Calculated properties

crystal, system, theory, remark, log10(kf/s⁻¹) at 300 °C starting from the adsorbed pre-reaction complex, log10(kf/s⁻¹) at 400 °C starting from the adsorbed pre-reaction complex
(101)-oriented alpha-cristobalite SiO2 with a silanol number of 4.9 OH/nm2 (all single silanols), "reaction O-ZrCl(OH)2* + H2O → O-Zr(OH)3* + HCl (co-reactant's ligand exchange; following O-H* + ZrCl4 → O-ZrCl3* + HCl and then O-ZrCl3* + H2O → O-ZrCl2(OH)* + HCl and then O-ZrCl2(OH)* + H2O → O-ZrCl(OH)2* + HCl; the grafted Zr is bonded to one O and one OH of the surface), 1.63 nm² supercell", transition-state theory on rev-vdW-DF2//r2SCAN+rVV10, r2SCAN+rVV10 missed its lab check on barriers; the products lie above the transition state; the saddle may be that of another motion, 7.2, 8.0